Calculated properties

Within r²SCAN, an O vacancy near the interface of SiO2 on Si(110) (4.7 Å into the amorphous SiO2 from interface 2, at a site bonded to 2 Si) (remark: one site in one model; shallow levels aren't counted) is found to have a stable charge across the gap of Si of 0.00 e.